CaBeSi (P4/nmm) | PBEsol | phonon-limited resistivity at 300 K along the best direction: 42.33 μΩ cm | ratio of the highest to the lowest resistivity by direction: 4.87 | phonon-limited resistivity at 77 K by Ziman's formula: 6.27 μΩ cm | rise of the phonon-limited resistivity with temperature at 300 K: 0.40 % per K | Drude lifetime of the electrons at 300 K: 19.6 fs | plasma energy in PBEsol: 2.08 eV
ZrGeSb (P4/nmm) | PBEsol | phonon-limited resistivity at 300 K along the best direction: 14.49 μΩ cm | ratio of the highest to the lowest resistivity by direction: 4.33 | phonon-limited resistivity at 77 K by Ziman's formula: 2.79 μΩ cm | rise of the phonon-limited resistivity with temperature at 300 K: 0.37 % per K | Drude lifetime of the electrons at 300 K: 13.1 fs | plasma energy in PBEsol: 4.39 eV
RbZn₂Sb₂ (I4/mmm) | r2SCAN | phonon-limited resistivity at 300 K along the best direction: 23.77 μΩ cm | ratio of the highest to the lowest resistivity by direction: 100.34 | phonon-limited resistivity at 77 K by Ziman's formula in r2SCAN: 8.07 μΩ cm | rise of the phonon-limited resistivity with temperature at 300 K in r2SCAN: 0.34 % per K | Drude lifetime of the electrons at 300 K in r2SCAN: 8.3 fs | plasma energy in r2SCAN: 4.07 eV
Nb₂InC MAX phase (P6₃/mmc) | PBEsol | phonon-limited resistivity at 300 K along the best direction: 17.22 μΩ cm | ratio of the highest to the lowest resistivity by direction: 1.81 | phonon-limited resistivity at 77 K by Ziman's formula: 2.33 μΩ cm | rise of the phonon-limited resistivity with temperature at 300 K: 0.40 % per K | Drude lifetime of the electrons at 300 K: 13.6 fs | plasma energy in PBEsol: 4.22 eV
Li2PtH2 (I4/mmm) | PBEsol | phonon-limited resistivity at 300 K along the best direction: 3.41 μΩ cm | ratio of the highest to the lowest resistivity by direction: 22.82 | phonon-limited resistivity at 77 K by Ziman's formula: 0.80 μΩ cm | rise of the phonon-limited resistivity with temperature at 300 K: 0.462 % per K | Drude lifetime of the electrons at 300 K: 45.0 fs | plasma energy in PBEsol: 4.27 eV
Ti6H (P-31m) | r2SCAN | phonon-limited resistivity at 300 K along the best direction: 91.78 μΩ cm
Zr₂InC MAX phase (P6₃/mmc) | PBEsol | phonon-limited resistivity at 300 K along the best direction: 10.76 μΩ cm | ratio of the highest to the lowest resistivity by direction: 5.08 | resistivity at 300 K of a square wire 8 nm wide: 21.4 μΩ cm
Ca2Pd3Be (R-3m) | PBEsol | phonon-limited resistivity at 300 K along the best direction: 9.13 μΩ cm | ratio of the highest to the lowest resistivity by direction: 1.67 | phonon-limited resistivity at 77 K by Ziman's formula: 1.78 μΩ cm | rise of the phonon-limited resistivity with temperature at 300 K: 0.381 % per K | Drude lifetime of the electrons at 300 K: 23.2 fs | plasma energy in PBEsol: 4.11 eV
MnP-type RhSb | r2SCAN | phonon-limited resistivity at 300 K along the best direction: 25.12 μΩ cm
Zr₂CS MAX phase (P6₃/mmc) | PBEsol | phonon-limited resistivity at 300 K along the best direction: 11.23 μΩ cm | ratio of the highest to the lowest resistivity by direction: 1.77 | phonon-limited resistivity at 77 K by Ziman's formula: 1.02 μΩ cm | rise of the phonon-limited resistivity with temperature at 300 K: 0.44 % per K | Drude lifetime of the electrons at 300 K: 33.4 fs | plasma energy in PBEsol: 3.34 eV
CeMg2Si2-type BaPd₂As₂ | r2SCAN | phonon-limited resistivity at 300 K along the best direction: 23.04 μΩ cm | ratio of the highest to the lowest resistivity by direction: 2.25 | phonon-limited resistivity at 77 K by Ziman's formula in r2SCAN: 5.73 μΩ cm | rise of the phonon-limited resistivity with temperature at 300 K in r2SCAN: 0.347 % per K | Drude lifetime of the electrons at 300 K in r2SCAN: 9.6 fs | plasma energy in r2SCAN: 4.24 eV
CaRhH3 (Pm-3m) | PBEsol | phonon-limited resistivity at 300 K along the best direction: 2.19 μΩ cm | ratio of the highest to the lowest resistivity by direction: 1.00 | phonon-limited resistivity at 77 K by Ziman's formula: 0.16 μΩ cm | rise of the phonon-limited resistivity with temperature at 300 K: 0.67 % per K | Drude lifetime of the electrons at 300 K: 59.0 fs | plasma energy in PBEsol: 6.15 eV
HfBeB (P6₃/mmc) | PBEsol | phonon-limited resistivity at 300 K along the best direction: 11.53 μΩ cm | ratio of the highest to the lowest resistivity by direction: 1.10 | phonon-limited resistivity at 77 K by Ziman's formula: 1.20 μΩ cm | rise of the phonon-limited resistivity with temperature at 300 K: 0.46 % per K | Drude lifetime of the electrons at 300 K: 12.2 fs | plasma energy in PBEsol: 5.80 eV
K₃H (P3̄m1) | r2SCAN | phonon-limited resistivity at 300 K along the best direction: 7.99 μΩ cm | ratio of the highest to the lowest resistivity by direction: 55.74 | phonon-limited resistivity at 77 K by Ziman's formula in r2SCAN: 1.42 μΩ cm | rise of the phonon-limited resistivity with temperature at 300 K in r2SCAN: 0.45 % per K | Drude lifetime of the electrons at 300 K in r2SCAN: 47.9 fs | plasma energy in r2SCAN: 2.93 eV
KBa₂Ge₂Cl (Cmmm) | PBEsol | phonon-limited resistivity at 300 K along the best direction: 36.29 μΩ cm | ratio of the highest to the lowest resistivity by direction: 19.19 | phonon-limited resistivity at 77 K by Ziman's formula: 13.12 μΩ cm | rise of the phonon-limited resistivity with temperature at 300 K: 0.35 % per K | Drude lifetime of the electrons at 300 K: 18.1 fs | plasma energy in PBEsol: 1.99 eV
AgGaAl₆ (R3̄m) | PBEsol | phonon-limited resistivity at 300 K along the best direction: 5.85 μΩ cm | ratio of the highest to the lowest resistivity by direction: 1.36 | resistivity at 300 K of a square wire 8 nm wide: 11.9 μΩ cm
TaS (P-6m2) | PBEsol | phonon-limited resistivity at 300 K along the best direction: 14.50 μΩ cm | ratio of the highest to the lowest resistivity by direction: 1.68 | resistivity at 300 K of a square wire 8 nm wide: 19.6 μΩ cm
Sr₂Cu₂I (P6̄m2) | PBEsol | phonon-limited resistivity at 300 K along the best direction: 13.18 μΩ cm | ratio of the highest to the lowest resistivity by direction: 134.10 | resistivity at 300 K of a square wire 8 nm wide: 23.7 μΩ cm
ThCr2Si2-type SrCo₂Si₂ | PBEsol | phonon-limited resistivity at 300 K along the best direction: 13.70 μΩ cm | ratio of the highest to the lowest resistivity by direction: 1.57 | phonon-limited resistivity at 77 K by Ziman's formula: 2.59 μΩ cm | rise of the phonon-limited resistivity with temperature at 300 K: 0.38 % per K | Drude lifetime of the electrons at 300 K: 19.7 fs | plasma energy in PBEsol: 3.71 eV
NbRe (Pm-3m) | PBEsol | phonon-limited resistivity at 300 K along the best direction: 4.01 μΩ cm | ratio of the highest to the lowest resistivity by direction: 1.00 | resistivity at 300 K of a square wire 8 nm wide: 19.1 μΩ cm
HfGeSe (P4/nmm) | PBEsol | phonon-limited resistivity at 300 K along the best direction: 13.87 μΩ cm | ratio of the highest to the lowest resistivity by direction: 6.27 | phonon-limited resistivity at 77 K by Ziman's formula: 2.73 μΩ cm | rise of the phonon-limited resistivity with temperature at 300 K: 0.37 % per K | Drude lifetime of the electrons at 300 K: 27.8 fs | plasma energy in PBEsol: 3.02 eV
Zr₆RuSb₂ (P6̄2m) | r2SCAN | phonon-limited resistivity at 300 K along the best direction: 61.20 μΩ cm
TiWMoC₃ (R3m) | PBEsol | phonon-limited resistivity at 300 K along the best direction: 26.74 μΩ cm | ratio of the highest to the lowest resistivity by direction: 3.07 | resistivity at 300 K of a square wire 8 nm wide: 67.9 μΩ cm
HfCuSiP (P4/nmm) | r2SCAN | phonon-limited resistivity at 300 K along the best direction: 11.23 μΩ cm | ratio of the highest to the lowest resistivity by direction: 3.49 | phonon-limited resistivity at 77 K by Ziman's formula in r2SCAN: 1.41 μΩ cm | rise of the phonon-limited resistivity with temperature at 300 K in r2SCAN: 0.41 % per K | Drude lifetime of the electrons at 300 K in r2SCAN: 27.2 fs | plasma energy in r2SCAN: 3.50 eV